Simulation summary

Q: What does DFT (PBEsol) give for tetragonal ordered Cd0.5Hg0.5Se in #123 (started as P4/mmm)?
A: The computed band-gap energy is 0.00 eV.

Q: What does PBE0@PBE give for monoclinic ordered Si2.5Ge0.5N4 in #6 (+2% biaxial strain in the (001) plane)?
A: The computed band-gap energy is 5.82 eV.

Q: What does HSE06@PBE give for cubic MgAg6Cl8 in #225?
A: The computed band-gap energy is 2.62 eV.

Q: What does HSE06@PBE give for trigonal GeBi3InTe7 in #156 (at 1 GPa)?
A: The computed band-gap energy is 0.40 eV.

Task: estimate the SCAN result for Hf4CAs4 in I4/mmm.
Answer: computed band-gap energy 0.00 eV

Task: estimate the DFT (PBE) result for cubic BaZr3 in #225.
Answer: computed band-gap energy 0.00 eV

Task: estimate the DFT (LDA) result for monoclinic W3MoSe4Te4 in #6 (+2.4% uniaxial strain along [100], other dimensions held).
Answer: computed band-gap energy 0.75 eV

Task: estimate the hybrid DFT (HSE06) result for trigonal Zn6Se5Te in #156.
Answer: computed band-gap energy 1.37 eV